Simulation summary

Compound & Case & Theory & Remark & Result \\
\hline
a-InGaZnO (In:Ga:Zn = 1:3:2) & Ga atom (bonded to 4 O; 3.71 Å from the defect) at interstitial H (charge +1; as a hydroxyl; nearest metals Ga at 2.4 Å, Zn at 2.6 Å, In at 3.0 Å, Ga at 3.1 Å and Zn at 3.3 Å) & LAK on r²SCAN geometries & such values missed their lab check; a learned potential made the glass & gallium-71 quadrupolar coupling C_Q -15.4 MHz \\
Ga2O3 in the amorphous state & Ga atom (bonded to 5 O; to 4 O without the defect; 2.49 Å from the defect) at interstitial H (charge -1; as H on metal; nearest metals Ga at 1.5 Å, Ga at 2.5 Å, Ga at 2.8 Å, Ga at 3.2 Å and Ga at 3.4 Å) & r2SCAN meta-GGA & such values missed their lab check; a learned potential made the glass; usually not the lowest form at this charge; the sign means little, as η is near 1 & gallium-71 quadrupolar coupling C_Q -20.7 MHz; quadrupolar asymmetry 0.90 \\
amorphous In-Ga oxide (In:Ga = 1:5) & Ga atom (bonded to 4 O; to 5 O without the defect; 2.65 Å from the defect) at an O vacancy (charge +2; the missing O was bonded to 3 Ga; nearest metals Ga at 2.1 Å, Ga at 2.3 Å, Ga at 2.7 Å, Ga at 2.7 Å and Ga at 3.8 Å) & HSE06 on r²SCAN geometries & such values missed their lab check; a learned potential made the glass & gallium-71 quadrupolar coupling C_Q 21.5 MHz \\
a-InGaZnO (In:Ga:Zn = 1:4:1) & Ga atom (bonded to 4 O; 3.48 Å from the defect) (the lower in coupling of 2 such) at an O vacancy (charge +2; the missing O was bonded to 3 Ga; nearest metals Ga at 2.4 Å, Ga at 2.7 Å, Ga at 2.9 Å, Ga at 3.3 Å and Ga at 3.5 Å) & HSE06 on r²SCAN geometries & such values missed their lab check; a learned potential made the glass & gallium-71 quadrupolar coupling C_Q 20.1 MHz \\